Calculated properties

r2SCAN+U shifted to the HSE06 gap predicts that CsEuMnO3 (Cmcm) has a direct absorption at 589 nm of 12 per μm. r2SCAN shifted to the HSE06 gap gives CuF6KRu (C2) an efficiency of an ideal solar cell 0.5 μm thick by direct absorption of 8.9 %. DFT (r2SCAN) predicts that HfLaPt (P4/nmm) has a field gradient Vzz (La) of -2.30 ×10²¹ V/m², a quadrupole coupling size (La) of 11.5 MHz, a highest NQR line (La) of 2.46 MHz and a field gradient Vzz (Hf) of 14.0 ×10²¹ V/m². r2SCAN + spin-orbit coupling gives Co3Ni12Pt (P4/mmm) a magnetic anisotropy constant of -0.99 MJ/m³ and a magnetic anisotropy energy of -0.072 meV per magnetic atom.